Computed values

| Formula | Space group | Functional | Result |
|---|---|---|---|
| trigonal Au<sub>2</sub>ScYSi<sub>2</sub> | P3m1, trigonal | rSCAN | density of states within about 0.2 eV of the Fermi level 0.447 states/eV per atom |
| rhombohedral La<sub>2</sub>Sb<sub>2</sub>Te<sub>3</sub> | R-3m, rhombohedral | LDA | density of states within about 0.2 eV of the Fermi level 0.806 states/eV per atom; shear modulus (Hill average) 12.34 GPa; Young's modulus (Hill average) 32.99 GPa; elastic constant C11 58.16 GPa; elastic constant C12 25.79 GPa; elastic constant C13 18.23 GPa |